Computed values

PBE+D3 run on ordered Ge0.5Si2.5N4 [R-3m], N_{i}^{0} center, 28-atom cell finished: net spin moment of the cell = 1 μB, largest spin moment on one atom = 0.606 μB
DFT-PBEsol run on Tl3Al3P3SbAs2 [P31m] finished: volume = 26 Å³ per atom
DFT-r2SCAN run on CrFeO3 [R-3], v_{Cr}^{0} center, 40-atom cell finished: net spin moment of the cell = 22 μB, largest spin moment on one atom = 3.814 μB
DFT-PBE run on ordered Hf0.5Ti0.5GeSi [C2] finished: density of states within about 0.2 eV of the Fermi level = 0.335 states/eV per atom
DFT-PBEsol run on ordered YOBr0.5Cl0.5 [P4mm] finished: calculated band gap = 4.6 eV
HSE06@PBE run on ordered Sn0.5Si0.5O2 [Pmn21], (100) surface, 5.9 Å film finished: calculated band gap = 3.1 eV
DFT-PBEsol run on LiAg3 [Fm-3m] finished: density = 8.469 g/cm³, mean distance to the nearest neighbour = 2.761 Å, lattice constant a = 6.376 Å, mean distance from Li to its 8 nearest neighbours = 2.761 Å, mean distance from Ag to its 8 nearest neighbours = 2.761 Å
rev-vdW-DF2 run on MoSeTe [P63mc], sheet, 2 layers finished: calculated band gap = 0.8 eV